{"formula": "Bi₂GaAlO₆", "sg": "#146", "case": "Sn-for-Bi substitution (site 1 of 2), 1 out of 8", "xc": "DFT (LDA)", "theoretical widest gap in the density of states around E_F [eV]": 1.392, "theoretical energy gap between occupied and unoccupied states [eV]": 0.188}
{"formula": "ScAlN₂", "sg": "#8", "case": "Ti-for-Sc substitution (site 3 of 3), 1 out of 6", "xc": "DFT-PBE", "energy of substitution [eV]": 1.2}
{"formula": "Cr₆Cu₂CN", "sg": "#225", "xc": "MACE-MPA-0 (machine-learned potential)", "VRH shear modulus G [GPa]": 96.77, "Hill Young's modulus E_H [GPa]": 250.3, "highest phonon frequency at q = 0 for the cell used in the calculation [1/cm]": 643.1, "Poisson's ratio (Voigt–Reuss–Hill average)": 0.293, "longitudinal sound velocity v_l (polycrystalline) [km s⁻¹]": 6.837, "polycrystalline transverse sound velocity [km s⁻¹]": 3.698}
{"formula": "WMoTe4", "sg": "Pmn21", "xc": "DFT-r2SCAN", "D(E) averaged from about 0.4 eV below to about 0.4 eV above E_F [states/eV per atom]": 0.282}
{"formula": "HgCd2S2Se", "sg": "P3m1", "xc": "Stillinger-Weber (force field)", "average volume per atom [Å³/atom]": 26}
{"formula": "TaMo2N3", "sg": "Pmm2", "case": "neutral N vacancy (site 3 of 4), 24-atom cell, from the pure elements", "xc": "DFT-PBE", "energy of formation [eV]": 1.3}
{"formula": "H4CdZnO4", "sg": "P2/m", "case": "sheet, 1 layer", "xc": "DFT-r2SCAN", "E_vac − E_CBM [eV]": 1.5}
{"formula": "MoSiO₄", "sg": "#65", "case": "F-for-O substitution (next to 1 Si), 6.25% F doping", "xc": "DFT-PBEsol", "remark": "doubtful: the cells may differ in a second way, such as a distortion that only some of them made, so their differences needn't come from the stated change", "D(E) averaged from about 0.4 eV below to about 0.4 eV above E_F [states/eV per atom]": 0.192}
{"formula": "BaCaHfZrO₆", "sg": "#82", "xc": "DFT (LDA)", "remark": "doubtful", "m_h* (harmonic average over directions) [m₀]": 1.287}
{"formula": "ZrTe₂", "sg": "#164", "case": "2D slab, 4-layer stack", "xc": "DFT (LDA)", "cleaving energy [J/m²]": 0.3}
{"formula": "ZnTa₃Ga", "sg": "#65", "xc": "DFT-PBEsol", "average volume per atom [Å³/atom]": 16}
{"formula": "Zn₂PI", "sg": "#156", "case": "(112̄0) facet, 6.1 Å thick film", "xc": "revPBE+D3", "remark": "doubtful: it includes the strain energy of another functional's geometry", "surface energy σ [J/m²]": 0.6}